First-principles data

Q: What does r²SCAN+rVV10 give for SiH2Cl2 adsorbed on fluorinated α-Al2O3(1-102) with 8.2 terminal F and 8.2 bridging F per nm² (undissociated, 0.82 molecules/nm²) (remark: the surface is metastable, as it has a lower form)?
A: The minimum nonbonded Si(ads)···F(surf) distance is 3.16 Å, the largest change in d(Si–Cl) from the free to the adsorbed molecule is 0.007 Å and the largest change in d(Si–H) from the free to the adsorbed molecule is -0.001 Å.